First-principles data

Zr3Pt/a-Al2O3; r²SCAN (remark: a learned potential made the glass); work function of the parted electrode: 3.41 eV; unrelaxed work of separation: 3.34 J/m²
PtTc on amorphous Al2O3; r²SCAN (remark: a learned potential made the glass); work function of the parted electrode: 4.73 eV; unrelaxed work of separation: 1.54 J/m²
Ti3Ru/a-HfO2; r²SCAN (remark: a learned potential made the glass); work function of the parted electrode: 3.52 eV; unrelaxed work of separation: 3.78 J/m²
NbSn/a-Al2O3; r²SCAN (remark: a learned potential made the glass); work function of the parted electrode: 4.46 eV; unrelaxed work of separation: 0.475 J/m²
Pt3Ta/a-ZrO2; r²SCAN (remark: a learned potential made the glass); work function of the parted electrode: 4.74 eV; unrelaxed work of separation: 2.32 J/m²
AuMg on amorphous ZrO2; r²SCAN (remark: a learned potential made the glass); work function of the parted electrode: 3.54 eV; unrelaxed work of separation: 1.91 J/m²
In3Zr on amorphous HfO2; r²SCAN (remark: a learned potential made the glass); work function of the parted electrode: 3.87 eV; unrelaxed work of separation: 1.07 J/m²
BaCd/a-Al2O3; r²SCAN (remark: a learned potential made the glass); work function of the parted electrode: 2.27 eV; unrelaxed work of separation: 2.10 J/m²
Sn3Mo/a-ZrO2; r²SCAN (remark: a learned potential made the glass); work function of the parted electrode: 4.32 eV; unrelaxed work of separation: 0.429 J/m²
Zr3Ni/a-ZrO2; r²SCAN (remark: a learned potential made the glass); work function of the parted electrode: 3.52 eV; unrelaxed work of separation: 3.93 J/m²
NbZr/a-HfSiO4; r²SCAN (remark: a learned potential made the glass); work function of the parted electrode: 3.30 eV; unrelaxed work of separation: 2.50 J/m²
AlHf on amorphous ZrO2; r²SCAN (remark: a learned potential made the glass); work function of the parted electrode: 3.71 eV; unrelaxed work of separation: 3.22 J/m²